Calculated properties

According to DFT-r2SCAN, the (010) face of Cd3O2S in Cc, monoclinic (5.7 Å film) has a VBM depth below vacuum of 6.2 eV.
At the TASK level, the (110) surface of BeCdO2 in I-42d (8.2 Å film) shows a VBM depth below vacuum of 5.7 eV.
According to HISS, the (001) surface of Cs2IrOCl5 in Cmcm (12.9 Å film) has a VBM depth below vacuum of 7.9 eV.
According to r²SCAN+D3(BJ), the (100) face of BaAl2Te4 in P4/nbm, tetragonal (4.2 Å film) has a VBM depth below vacuum of 5.4 eV.
According to TASK, the (001) face of CsHS2O7 in P-1, triclinic (8.6 Å film) has a VBM depth below vacuum of 7.4 eV.
At the HISS+SOC level, the (100) face of CaGa2SiN4 in I-42m, tetragonal (7.4 Å film) shows a VBM depth below vacuum of 6.4 eV.
According to rSCAN, the (010) surface of Ga3PAs2 in Cc (17.8 Å film) has a VBM depth below vacuum of 5.3 eV.
At the DFT-r2SCAN level, the (100) surface of BaAg2GeS4 in I222 (10.0 Å film) (remark: doubtful: a label or description may not fit the structure that was computed) shows a VBM depth below vacuum of 5.3 eV.
According to DFT-PBEsol, the (001) face of PbVO3Cl in Pnma, orthorhombic (3.6 Å film) has a VBM depth below vacuum of 7.2 eV.
At the DFT-HSE06 level, neutral S on the W site (SW) (6-fold site) in a sheet of WSTe (36-atom cell) shows a VBM depth below vacuum of 5.0 eV.
According to DFT (LDA), a 2D sheet of cadmium(II) iodide has a VBM depth below vacuum of 6.6 eV.
According to DFT-HSE06, the (110) face of SrCaGe in F-43m, cubic (7.8 Å film) has a VBM depth below vacuum of 3.3 eV.
At the DFT-r2SCAN level, a 2D sheet of W2SeTe3 (remark: doubtful) shows a VBM depth below vacuum of 4.8 eV.
At the DFT-HSE06 level, the (100) face of In2PAs in Pmn2_1, orthorhombic (10.6 Å film) shows a VBM depth below vacuum of 5.4 eV.
At the HISS level, the (101) face of PtTe in P4_2/mmc, tetragonal (13.6 Å film) shows a VBM depth below vacuum of 5.4 eV.
At the DFT-HSE06 level, the (11-20) surface of PdNiF6 in R-3 (12.3 Å film) shows a VBM depth below vacuum of 9.9 eV.
According to DFT-r2SCAN, the (010) surface of CuNiSbS3 in P212121 (11.1 Å film) has a VBM depth below vacuum of 5.3 eV.
At the DFT-r2SCAN level, a neutral O monovacancy (VO) (site 5 of 5) in a sheet of B2S2O9 (52-atom cell) (remark: doubtful) shows a VBM depth below vacuum of 9.1 eV.
At the PBEsol+D3(BJ) level, a 2D sheet of InGeS3 in C2/m, monoclinic (2 layers) shows a VBM depth below vacuum of 5.4 eV.
At the DFT-r2SCAN level, the (100) face of AuGaSe2 in Pna2_1, orthorhombic (10.1 Å film) (remark: doubtful: this method may have relaxed the cell to another structure than the given one) shows a VBM depth below vacuum of 5.6 eV.
At the HSE06+D3 level, a 2D sheet of CaBi2S4 in R-3m, rhombohedral (2 layers) shows a VBM depth below vacuum of 6.7 eV.
According to WC, the (001) face of Na4SnSe4 in P-42_1c, tetragonal (7.3 Å film) has a VBM depth below vacuum of 5.7 eV.
At the vdW-DF3-opt2 level, the (110) face of Cs2KRhF6 in Fm-3m, cubic (6.4 Å film) shows a VBM depth below vacuum of 4.3 eV.
According to HSEsol, the (10-11) face of hexalithium uranate in R-3m, rhombohedral (10.3 Å film) has a VBM depth below vacuum of 5.8 eV.